Computed values

[GGA-PBEsol] Au1 Mn1 (C2/m), biaxially strained by -1.5% in the (100) plane (remark: doubtful: a label or description may not fit the structure that was computed): strain-induced change in total energy = 7.551 meV per atom, average of the two in-plane principal stresses (tension taken as positive) = -4.824 GPa
[AM05] ordered CdS₀.₂₅Se₀.₇₅ (Cm), uniaxial [010] strain of +3%, laterally clamped: strain-induced change in total energy = 5.429 meV per atom, uniaxial stress σ (positive in tension) = 2.127 GPa
[SevenNet-0+D3(BJ) (machine-learned potential)] ordered SnS₁.₅Se₀.₅ (P3m1), biaxially strained by +2% in the (0001) plane: strain-induced change in total energy = 6.382 meV per atom, average of the two in-plane principal stresses (tension taken as positive) = 2.199 GPa
[PET-OMAD-S+D3(BJ) (machine-learned potential)] SiS2-type BeCl₂, +4.5% [001] uniaxial strain: strain-induced change in total energy = 9.261 meV per atom, uniaxial stress σ (positive in tension) = 3.175 GPa
[MACE-MPA-0 (machine-learned potential)] K6 S4 Zn1 (P6₃mc), +0.75% [112̄0] uniaxial strain: strain-induced change in total energy = 0.166 meV per atom, uniaxial stress σ (positive in tension) = 0.240 GPa
[PET-OMAD-S (machine-learned potential)] ordered Ga₀.₂Al₀.₈Sb (Imm2), biaxially strained by -1.5% in the (010) plane: strain-induced change in total energy = 4.319 meV per atom, average of the two in-plane principal stresses (tension taken as positive) = -1.599 GPa
[LDA] w-BN (P6₃mc), +1.5% [0001] uniaxial strain: strain-induced change in total energy = 4.215 meV per atom, uniaxial stress σ (positive in tension) = 15.46 GPa
[PET-OMAD-S (machine-learned potential)] ordered Hf₀.₂₅Ti₀.₇₅N (C2/m), biaxially strained by -1% in the (100) plane: strain-induced change in total energy = 2.575 meV per atom, average of the two in-plane principal stresses (tension taken as positive) = -4.232 GPa
[SevenNet-0 (machine-learned potential)] ScTaO4 (Cmc21), +3% uniaxial strain along [010], other dimensions held: strain-induced change in total energy = 4.871 meV per atom, uniaxial stress σ (positive in tension) = 3.981 GPa
[PET-MAD-S 1.6 (machine-learned potential)] PbSnS2 (Cm), -4.5% biaxial strain in the (010) plane, other dimensions held: strain-induced change in total energy = 40.93 meV per atom, average of the two in-plane principal stresses (tension taken as positive) = -6.456 GPa
[GGA-PBEsol] Nb2 O10 Ta1 V1 (Amm2), +2% biaxial (100) strain at constant perpendicular cell length: strain-induced change in total energy = 7.844 meV per atom, average of the two in-plane principal stresses (tension taken as positive) = 4.039 GPa
[PET-OMAD-S (machine-learned potential)] Ga1 In1 S1 Te1 (Pmn2₁), +1.5% [100] uniaxial strain: strain-induced change in total energy = 0.831 meV per atom, uniaxial stress σ (positive in tension) = 0.692 GPa
[MACE-MPA-0 (machine-learned potential)] Ga2 La1 Pd1 (Cmmm), -2% [001] uniaxial strain: strain-induced change in total energy = 1.629 meV per atom, uniaxial stress σ (positive in tension) = -1.156 GPa
[PET-MAD-S 1.6+D3(BJ) (machine-learned potential)] MgZn6Se7 (R3m), +1.6% biaxial strain in the (0001) plane: strain-induced change in total energy = 4.413 meV per atom, average of the two in-plane principal stresses (tension taken as positive) = 1.898 GPa
[rev-vdW-DF2] GeBr4 (P-43m), +3% biaxial strain in the (001) plane: strain-induced change in total energy = 1.749 meV per atom, average of the two in-plane principal stresses (tension taken as positive) = 0.275 GPa
[GGA-PBE] K4 O6 Sb1 Ta1 (P3), uniaxial [0001] strain of -4.5%, laterally clamped: strain-induced change in total energy = 13.96 meV per atom, uniaxial stress σ (positive in tension) = -5.935 GPa
[SevenNet-l3i5 (machine-learned potential)] ordered Sn₀.₂Si₀.₈C (P3m1), uniaxial [11̄00] strain of +3%, laterally clamped: strain-induced change in total energy = 11.78 meV per atom, uniaxial stress σ (positive in tension) = 10.65 GPa
[PET-MAD-S 1.6+D3(BJ) (machine-learned potential)] As7 Ga6 In1 (R3m), biaxially strained by +0.8% in the (112̄0) plane: strain-induced change in total energy = 1.324 meV per atom, average of the two in-plane principal stresses (tension taken as positive) = 1.106 GPa
[PET-OMat-S (machine-learned potential)] β-Sn, biaxially strained by +2% in the (001) plane: strain-induced change in total energy = 7.686 meV per atom, average of the two in-plane principal stresses (tension taken as positive) = 2.057 GPa
[MACE-MPA-0+D3(BJ) (machine-learned potential)] Mo1 S1 Se1 Te2 W1 (Pmn2₁), biaxially strained by +1.2% in the (010) plane: strain-induced change in total energy = 3.241 meV per atom, average of the two in-plane principal stresses (tension taken as positive) = 1.963 GPa
[CHGNet 0.3.0 (machine-learned potential)] A15 V₃Ga, [110], [001] shear strain component = +1.12%: strain-induced change in total energy = 0.142 meV per atom, shear stress = 0.325 GPa
[PET-OMat-S+D3(BJ) (machine-learned potential)] ReSSe (P-1), +2% biaxial strain in the (001) plane, other dimensions held: strain-induced change in total energy = 13.82 meV per atom, average of the two in-plane principal stresses (tension taken as positive) = 5.471 GPa
[GGA-PBE] Cu2ZnSnS4 (I-4), +3% uniaxial strain along [100]: strain-induced change in total energy = 2.800 meV per atom, uniaxial stress σ (positive in tension) = 1.542 GPa
[CHGNet 0.3.0 (machine-learned potential)] MgCaO2 (R-3m), +2% biaxial strain in the (11-20) plane: strain-induced change in total energy = 5.457 meV per atom, average of the two in-plane principal stresses (tension taken as positive) = 3.655 GPa
[SevenNet-0 (machine-learned potential)] Cd2 S1 Se2 Zn1 (Cm), biaxially strained by +1% in the (100) plane: strain-induced change in total energy = 1.032 meV per atom, average of the two in-plane principal stresses (tension taken as positive) = 0.627 GPa
[CHGNet 0.3.0 (machine-learned potential)] CrFePtPd (Pmm2), +2.25% shear strain between [001] and [010]: strain-induced change in total energy = 0.774 meV per atom, shear stress = 0.840 GPa
[r²SCAN] Co3 Mn3 Sn2 (Amm2), biaxially strained by -3% in the (001) plane (remark: doubtful): strain-induced change in total energy = 16.86 meV per atom, average of the two in-plane principal stresses (tension taken as positive) = -6.255 GPa
[rigid-ion Morse (force field)] SnGeSi2O8 (Pmmm), +1% uniaxial strain along [010]: strain-induced change in total energy = 0.957 meV per atom, uniaxial stress σ (positive in tension) = 3.196 GPa
[LDA] Li2CuO2 (C2/c), -1% uniaxial strain along [100]: strain-induced change in total energy = 0.495 meV per atom
[PBE+D3] B3N2P (Imm2), +1.5% shear strain between [001] and [100]: strain-induced change in total energy = 1.490 meV per atom, shear stress = 4.123 GPa
[PET-OMat-S (machine-learned potential)] Al5 Ti2 W1 (Pmm2), biaxially strained by -2% in the (001) plane: strain-induced change in total energy = 7.549 meV per atom, average of the two in-plane principal stresses (tension taken as positive) = -4.098 GPa
[LDA] β-quartz SiO₂, +2% biaxial (101̄0) strain at constant perpendicular cell length: strain-induced change in total energy = 9.821 meV per atom, average of the two in-plane principal stresses (tension taken as positive) = 5.685 GPa